Ta2VSe2S4 (R3m, No. 160) was studied in r²SCAN+rVV10 (remark: metallic, and in good metals electrons carry most of the heat), where its κe at 300 K (Wiedemann–Franz, PBEsol) equals 4.1 W/mK, its B/G equals 1.76, its longitudinal wave speed cL equals 3.71 km s⁻¹, its speed of sound (transverse waves) equals 2.11 km s⁻¹, its average sound velocity equals 2.34 km s⁻¹, its Debye temperature equals 257 K and its lower limit of lattice thermal conductivity equals 0.60 W/mK. Within r2SCAN meta-GGA, Sr2InGe (P2_1/m, No. 11) (remark: metallic, and in good metals electrons carry most of the heat) is found to have an electron thermal conductivity ke at 300 K (WF law) of 8.0 W/mK, a B/G of 1.41, a longitudinal wave speed cL of 3.87 km s⁻¹, a speed of sound (transverse waves) of 2.34 km s⁻¹, an average sound velocity of 2.59 km s⁻¹, a Debye temperature of 241 K and a lower limit of lattice thermal conductivity of 0.47 W/mK. terbium arsenide (Fm-3m, No. 225) was studied in r2SCAN meta-GGA (remark: metallic, and in good metals electrons carry most of the heat), where its electron thermal conductivity ke at 300 K (WF law) equals 23 W/mK, its B/G equals 1.42, its longitudinal wave speed cL equals 4.53 km s⁻¹, its speed of sound (transverse waves) equals 2.73 km s⁻¹, its average sound velocity equals 3.02 km s⁻¹, its Debye temperature equals 308 K and its lower limit of lattice thermal conductivity equals 0.65 W/mK. Within r2SCAN meta-GGA, CaNiPN (P4/nmm, No. 129) (remark: metallic, and in good metals electrons carry most of the heat) is found to have an electron thermal conductivity ke at 300 K (WF law) of 25 W/mK, a B/G of 1.80, a longitudinal wave speed cL of 7.17 km s⁻¹, a speed of sound (transverse waves) of 4.05 km s⁻¹, an average sound velocity of 4.50 km s⁻¹, a Debye temperature of 564 K and a lower limit of lattice thermal conductivity of 1.5 W/mK.